DFT results

crystal, system, functional, remark, quadrupole coupling C_Q of ¹⁷O [MHz], field-gradient asymmetry η
a-InGaZnO4 at a low density of 4.75 g/cm³, "O atom (bonded to 2 In and 1 Ga; 3.09 Å from the defect) at an O vacancy (charge 0; the missing O was bonded to 3 In; nearest metals In at 1.7 Å, In at 1.9 Å, In at 2.0 Å, Zn at 3.1 Å and Zn at 3.4 Å)", DFT-r2SCAN, such values missed their lab check; a learned potential made the glass, 3.17, 0.59